DFT results

Q: What does PBEsol give for TlSr (Pm-3m) (under biaxial strain of +2.4% in the (001) plane, other dimensions fixed) (remark: without LO-TO splitting)?
A: The top zone-centre optical mode is 85 cm-1.